First-principles data

Task: estimate the r2SCAN on HSE06 geometries result for a C–W defect pair (C_O–W_Hf) in monoclinic hafnium oxide [P2_1/c] (charge -2, spin 1, on the O site with 4 Hf at a mean 2.20 Å, about C1 symmetry, nucleus: Hf with 6 O at 2.08 to 2.30 Å and 1 C at 2.10 Å, 3.88 Å from the atom with the most spin) (remark: hardly checked against measurements for such a metal; the isotropic part lacks core polarization).
Answer: isotropic hyperfine coupling constant of ¹⁷⁷Hf 11.8 MHz and ¹⁷⁷Hf anisotropic hyperfine parameter b (A∥ = a + 2b) 1.31 MHz